According to DFT-r2SCAN, Pd3Pt in P-6m2 has a calculated band gap of 0.0 eV.
At the MACE-MPA-0+D3(BJ) (machine-learned potential) level, BaO8SrTe2 in R-3 shows a lowest zone-centre optic mode frequency (negative when imaginary) of -40.60 cm⁻¹.
According to MACE-MPA-0 (machine-learned potential), Au2GaMn in Fm-3m (+2.4% uniaxial strain along [110]) has a lowest zone-centre optic mode frequency (negative when imaginary) of 69.00 cm⁻¹.
According to DFT-PBEsol, AgSn2Te3 in Immm (+3% uniaxial strain along [010]) has an electronic density of states near the Fermi level (within about 0.2 eV) of 0.383 states/eV per atom, a total energy per atom referenced to zero strain of 7.622 meV/atom and a uniaxial stress (+ tensile, − compressive) of 2.735 GPa.
At the DFT-PBEsol level, CaHNSr in R3m (remark: doubtful) shows a hole effective mass m_h* harmonically averaged over directions of 3.344 m₀.
At the DFT-PBEsol level, Cd4Mg2Se3STe2 in C2 shows a heat of formation of -0.7 eV/atom.
According to WC, Al7MgSr2 in P-4m2 (on the lattice of MgLa2Al7) (remark: doubtful) has an electronic density of states near the Fermi level (within about 0.2 eV) of 0.253 states/eV per atom.
At the DFT-r2SCAN level, GeMg4Se5 in I4/m (+0.5% biaxial strain in the (001) plane) shows a lowest zone-centre optic mode frequency (negative when imaginary) of -52.10 cm⁻¹, an ε_∞ (isotropic average) of 9.587 and a mean long-wavelength refractive index of 3.096.
According to PET-MAD-S 1.6+D3(BJ) (machine-learned potential), BaO8S2Sr in R-3 (at 15 GPa) has a lowest zone-centre optic mode frequency (negative when imaginary) of -80.31 cm⁻¹.
At the DFT-HSE06 level, Ag3CuSe6Si2 in P1 (at 1 GPa) shows a longest Se–neighbour distance in the first coordination sphere of 2.707 angstrom and a relative change in volume ΔV/V_0 of -1.873 %.
According to DFT-r2SCAN, Al2As3Ga2P in Fmm2 (-0.75% biaxial strain in the (001) plane) has a total (electronic + ionic) dielectric constant of 11.
According to PET-OMat-S (machine-learned potential), FeGeIrTi in I-4m2 (remark: without LO-TO splitting) has a highest Γ-point phonon frequency of 259 cm⁻¹.